First-principles data

WC run on HfSnGeSiO8 (Imm2) (remark: doubtful: it includes the strain energy of another functional's geometry) finished: energy of mixing from HfSn2SiO8 and HfGe2SiO8 in the Immm structure = 6.546 meV/atom